Calculated properties

NiPS3 [C2/m], (011) surface, ending in S over S, NiP and S
functional: r2SCAN+rVV10
offset of occupied surface levels above the VB edge: 0.16 eV
empty surface state depth below E_C: 0.50 eV
azimuthally averaged tensile surface stress: -0.1 N/m

BaY2CoO5 [Pnma], (100) surface, ending in 2 O over Y, from the bulk band edges
functional: HSE06
CBM depth below vacuum: 1.0 eV